DFT results

| formula | system | functional | remark | energy relative to the wurtzite film [meV per formula unit] |
|---|---|---|---|---|
| h-BN-like Al<sub>0.67</sub>Sc<sub>0.33</sub>N with 8.33% B substitution on the cation sublattice, layers constrained to be planar | 0% biaxial strain relative to the wurtzite phase's (0001) plane, one Al<sub>28</sub>Sc<sub>16</sub>B<sub>4</sub>N<sub>48</sub> SQS cell | r2SCAN | not checked against measurements | 200.7 |
| h-BN-like AlN with 8.33% Lu substitution on the cation sublattice, layers constrained to be planar | 0% biaxial strain relative to the wurtzite phase's (0001) plane, one Al<sub>44</sub>Lu<sub>4</sub>N<sub>48</sub> SQS cell | r2SCAN+rVV10 | not checked against measurements | 402.0 |
| h-BN-like AlN with 16.7% Lu substitution on the cation sublattice, layers constrained to be planar | -2% biaxial strain relative to the wurtzite phase's (0001) plane, one Al<sub>40</sub>Lu<sub>8</sub>N<sub>48</sub> SQS cell | PBEsol | not checked against measurements | 493.8 |
| h-BN-like GaN with 8.33% La substitution on the cation sublattice, layers constrained to be planar | +1% biaxial strain relative to the wurtzite phase's (0001) plane, one Ga<sub>44</sub>La<sub>4</sub>N<sub>48</sub> SQS cell | r2SCAN | not checked against measurements | 461.7 |
| h-BN-like GaN with 50% Sc substitution on the cation sublattice, layers constrained to be planar | -1% biaxial strain relative to the wurtzite phase's (0001) plane, one Ga<sub>24</sub>Sc<sub>24</sub>N<sub>48</sub> SQS cell | HSE06 on r2SCAN+rVV10 geometries | not checked against measurements | 239.0 |
| h-BN-like GaN with 4.17% B substitution on the cation sublattice, layers constrained to be planar | -1% biaxial strain relative to the wurtzite phase's (0001) plane, one Ga<sub>46</sub>B<sub>2</sub>N<sub>48</sub> SQS cell | HSE06 on r2SCAN+rVV10 geometries | not checked against measurements | 574.2 |
| h-BN-like Al<sub>0.67</sub>Sc<sub>0.33</sub>N with 8.33% La substitution on the cation sublattice, layers constrained to be planar | +3% biaxial strain relative to the wurtzite phase's (0001) plane, one Al<sub>28</sub>Sc<sub>16</sub>La<sub>4</sub>N<sub>48</sub> SQS cell | r2SCAN | not checked against measurements | 154.5 |
| h-BN-like Al<sub>0.75</sub>Sc<sub>0.25</sub>N with 16.7% Ga substitution on the cation sublattice, layers constrained to be planar | +3% biaxial strain relative to the wurtzite phase's (0001) plane, one Al<sub>28</sub>Sc<sub>12</sub>Ga<sub>8</sub>N<sub>48</sub> SQS cell | HSE06 on r2SCAN+rVV10 geometries | not checked against measurements | 155.2 |
| layered hexagonal (held flat) AlN with B on 8.33% of the cation sites | clamped to the wurtzite phase's (0001) plane at -2% biaxial strain, one quasi-random Al44B4N48 cell | HSE06 on r2SCAN+rVV10 geometries | not checked against measurements | 520.2 |
| h-BN-like AlN with 16.7% Gd substitution on the cation sublattice, layers constrained to be planar | -3% biaxial strain relative to the wurtzite phase's (0001) plane, one Al<sub>40</sub>Gd<sub>8</sub>N<sub>48</sub> SQS cell | r2SCAN+rVV10 | not checked against measurements | 553.0 |
| layered hexagonal AlN with buckling suppressed by constraint | on a wurtzite-phase (0001) template at -1% epitaxial strain | HSE06 on r2SCAN+rVV10 geometries | not checked against measurements | 514.1 |
| layered hexagonal (held flat) ZnO | clamped to the wurtzite phase's (0001) plane at 0% biaxial strain | r2SCAN | not checked against measurements | 249.1 |